Calculations on a (001)-oriented surface of AgFe(SO4)2 (space group C2/m, no. 12) (terminated by half a layer of Ag, with O beneath, from the bulk band edges) with HSE06 hybrid DFT yield an electron affinity (EA) of 4.3 eV. Calculations on the (131) surface of Ca5AgO6 (space group C2/m) (ending in Ca5AgO6 over Ca5AgO6, from the bulk band edges) with r2SCAN meta-GGA yield an electron affinity (EA) of 3.3 eV. Calculations on the (311) surface of Ta2O5 (space group C2/m) (ending in half a plane of O over Ta, half a plane of O and O, from the bulk band edges) with r2SCAN meta-GGA yield an electron affinity (EA) of 6.3 eV. When Ta2O5 (phase not stated) is measured, the electron affinity is 3.2 eV. Calculations on a (001)-oriented surface of K2Mn3S4 (space group P2/c, no. 13) (terminated by half a layer of KMn, with S beneath, from the bulk band edges) with r2SCAN meta-GGA yield an electron affinity (EA) of 1.6 eV. With r2SCAN+rVV10, we obtain for a (010)-oriented surface of SrIn2Se4 (space group Fddd, no. 70) (terminated by half a layer of Sr, with Se, In2Se2, Se, Sr and Se beneath, from the bulk band edges) an electron affinity (EA) of 2.6 eV. With HSE06 hybrid DFT, we obtain for a (100)-oriented surface of PtSnO4 (space group I4_1md, no. 109) (O-terminated, with PtSnO2 beneath, from the bulk band edges) an electron affinity (EA) of 5.6 eV. With HSE06 hybrid DFT, we obtain for a (010)-oriented surface of YB3O6 (space group Ibam, no. 72) (B-terminated, with O beneath, from the bulk band edges) an electron affinity (EA) of 1.6 eV. With HSE06 hybrid DFT, we obtain for a (001)-oriented surface of TbO(OH) (space group P2_1/m, no. 11) (O-terminated, with H beneath, from the bulk band edges) (remark: 4f levels left out) an electron affinity (EA) of 0.0 eV. With r2SCAN+rVV10, we obtain for a (010)-oriented surface of AgBS2 (space group C2/c, no. 15) (terminated by 2 S, with Ag beneath, from the bulk band edges) an electron affinity (EA) of 3.9 eV. With r2SCAN meta-GGA, we obtain for a (110)-oriented surface of MgGa2SnN4 (space group I-42m, no. 121) (Ga2N2-terminated, with MgSnN2 beneath, from the bulk band edges) an electron affinity (EA) of 4.8 eV. With HSE06 hybrid DFT, we obtain for a (10-1)-oriented surface of K2(H6TeO6)(SeO4) (space group C2/c, no. 15) (K-terminated, with H beneath, from the bulk band edges) an electron affinity (EA) of 1.6 eV. With r2SCAN+rVV10, we obtain for a (001)-oriented surface of beta-K2SO4-type Rb2ZnBr4 (Rb-terminated, with 2 Br beneath, from the bulk band edges) an electron affinity (EA) of 1.9 eV.